formula	space group	system	theory	result
S₂Tb	P2₁/c	(201) surface plane	r²SCAN	surface formation energy 0.75 J/m²
TiV2ZnC2	P-6m2	-	r²SCAN	heat of formation -0.59 eV atom⁻¹
F₁₆Sr₃Th₃	P31m	-	r²SCAN	r2SCAN high-frequency relative permittivity 3.08
Co₈Fe₃Si₅	Pm3̄m	(221) surface plane	r²SCAN	surface formation energy 2.43 J/m²